We ran r2SCAN on Al$_{3}$H$_{3}$Mn$_{2}$O$_{14}$Si$_{3}$ [No. 11] and found that its B$_{0}$ is 144 GPa.